At the r²SCAN level, HgInGaTe4 (I-4, #82) (+0.75% biaxial strain in the (001) plane) (remark: without LO-TO splitting) shows a highest optical phonon frequency at Γ of 202 cm^-1.